- TbNi2Si2 (I4/mmm): DFT (PBEsol) E_f -0.91 eV/atom